diffusion of Mg in bulk bcc Mo was studied in r²SCAN (remark: this method missed its lab check), where its excess energy of Mg on a substitutional site over the most favorable Mg configuration there equals 0.00 eV and its relative energy of the substitutional Mg–vacancy pair on Mo sites, referenced to the most stable Mg state there equals 2.92 eV.
Within r²SCAN, Mg migration along the Σ5 (310)[001] symmetric tilt grain boundary in fcc Rh (remark: this method missed its lab check) is found to have an excess energy of Mg on a substitutional site over the most favorable Mg configuration there of 0.00 eV, a relative energy of the substitutional Mg–vacancy pair on Rh sites, referenced to the most stable Mg state there of 1.23 eV and an E(Mg interstitial or interstitialcy) − E(most stable Mg state there) of 0.96 eV.
Within RPBE, Mg diffusion along the Σ3 (112)[1-10] symmetric tilt grain boundary in fcc Al (remark: the same calculation in r2SCAN missed its lab check) is found to have an excess energy of Mg on a substitutional site over the most favorable Mg configuration there of 0.00 eV, a relative energy of the substitutional Mg–vacancy pair on Al sites, referenced to the most stable Mg state there of 0.46 eV and an E(Mg interstitial or interstitialcy) − E(most stable Mg state there) of 0.64 eV.